Calculated properties

Zn$_{4}$SiGe$_{3}$O$_{12}$ [P$\bar{1}$] by DFT-PBEsol → ΔE$_{f}$ -1.7 eV per atom
V$_{3}$PtS$_{7}$Te [R3m] by LAK (remark: doubtful: it includes the strain energy of another functional's geometry) → ΔE$_{f}$ -0.8 eV per atom
AuSb [Pnma] by optB86b-vdW (remark: doubtful: it includes the strain energy of another functional's geometry) → ΔE$_{f}$ 0.0 eV per atom
CuO [I4/m] by optPBE-vdW (remark: doubtful: it includes the strain energy of another functional's geometry) → ΔE$_{f}$ -0.7 eV per atom [lab value: CuO (tenorite, C2/c): formation enthalpy = -157.3 kJ/mol (298 K)]